According to TM, orthorhombic Pt$_{4}$ScMgSi$_{2}$ (No. 38) has an electronic density of states near the Fermi level (within about 0.4 eV) of 0.308 states/eV per atom.